Calculated properties

According to r²SCAN, CaLa2Po4 in P2/m has a density of 6.70 g/cm³, an energy above competing phases of 45 meV/atom and a cohesive energy of 4.20 eV/atom.
According to r²SCAN, CoPdAs in P6̄2m has a density of 9.94 g/cm³, an energy above competing phases of 85 meV/atom, a cohesive energy of 4.09 eV/atom and a states at Fermi level of 0.30 per eV per atom.
According to r²SCAN, cubic AlV₂O₄ has a density of 4.57 g/cm³, an energy above competing phases of -53 meV/atom, a cohesive energy of 6.30 eV/atom and a states at Fermi level of 0.16 per eV per atom.
At the r²SCAN level, LiGdHfO₄ in P2/c shows a density of 7.83 g/cm³, an energy above competing phases of 71 meV/atom and a cohesive energy of 6.71 eV/atom.